{"compound": "I adatom on Ru(0001) precovered with 1.3 ethylbenzene molecules per nm²", "system": "1.59 nm² cell, PhEt: ethylbenzene", "method": "rev-vdW-DF2", "remark": "this method missed its lab check on clean surfaces", "adsorbate binding energy (negative = attractive) [eV]": -3.54}